[DFT (r2SCAN)] MnFePd6 (space group Fm-3m), +3% biaxial strain in the (001) plane: calculated band gap = 0.0 eV
[vdW-DF-cx] Cs3Cl2Br (space group Immm): calculated band gap = 4.7 eV